## Bi4Sb4S6TeSe5 (Pm)
HSE03 results
remark: doubtful: it includes the strain energy of another functional's geometry
formation energy referenced to the Cm phases of Bi2Sb2S3Se3 and Bi2Sb2S3Te3: 6.915 meV per atom